{"formula": "monoclinic CuF2", "sg": "P2_1/c, #14", "xc": "GGA-PBEsol", "width W of the frontier d bands [eV]": 1.40, "strongest hopping in the frontier d bands [eV]": 0.131, "dimensions in which the strong hoppings join the ions": 2, "spread of the frontier d orbitals' levels [eV]": 0.00}
{"formula": "Tl2TeCl6", "sg": "P2_1/c, #14", "xc": "GGA-PBE", "net moment [μB per atom]": 0.0}
{"formula": "Ba2Mn2BiAs3", "sg": "Imm2, #44", "xc": "r²SCAN", "net moment [μB per atom]": 0.0}
{"formula": "Fe2O3", "sg": "Cc, #9", "measured": "Fe2O3 (corundum, R-3c): smallest direct gap = 2.58 eV (photoelectrochemical spectral response)", "xc": "r2SCAN+U", "calculated least direct gap [eV]": 2.39}
{"formula": "L12 ZrRh3", "sg": "Pm-3m", "xc": "GGA-PBE", "calculated band gap [eV]": 0.0}
{"formula": "CsFeO2", "sg": "Pnma", "xc": "r2SCAN+U", "density [g/cm³]": 4.86}
{"formula": "antifluorite K2PtCl6", "sg": "Fm-3m", "measured": "density = 3.499 g/cm³", "xc": "r²SCAN", "density [g/cm³]": 3.43, "energy above competing phases [meV/atom]": -140, "cohesive energy [eV/atom]": 3.15}
{"formula": "FeAlRh2O6", "sg": "P-6m2, #187", "case": "double counting: following, kelvin: 600", "xc": "PBEsol+DMFT at 600 K, paramagnetic", "paramagnet's gap by DMFT [eV]": 2.0, "paramagnet's largest lasting local moment along one axis by DMFT [μB]": 4.6, "largest instantaneous local moment along one axis by DMFT [μB]": 4.66}
{"formula": "LaZr4Zn8", "sg": "P6/mmm, #191", "xc": "r²SCAN", "volume [Å³ per atom]": 18}
{"formula": "CuCr2S4", "sg": "P2/m, #10", "xc": "GGA-PBE", "density [g/cm³]": 3.88, "energy above competing phases [meV/atom]": 100, "cohesive energy [eV/atom]": 3.98, "states at Fermi level [per eV per atom]": 0.34}
{"formula": "AuIn", "sg": "P6_3/mmc, #194", "xc": "r²SCAN", "net moment [μB per atom]": 0.0}
{"formula": "BiMnO4", "sg": "I41/amd", "xc": "r²SCAN", "net moment [μB per atom]": 0.0}
{"formula": "MnRuO4", "sg": "I4_1md, #109", "xc": "r²SCAN", "net moment [μB per atom]": 0.0}
{"formula": "Cs5AuSe2", "sg": "Imm2, #44", "xc": "HSE06", "calculated least direct gap [eV]": 2.66, "density [g/cm³]": 3.69, "energy above competing phases [meV/atom]": 40}
{"formula": "NaLaVO4", "sg": "P2_1/c, #14", "xc": "r2SCAN+U", "energy of formation [eV per atom]": -2.9}
{"formula": "URu2Si2", "sg": "I4/mmm, #139", "xc": "r²SCAN", "energy of formation [eV per atom]": -0.8}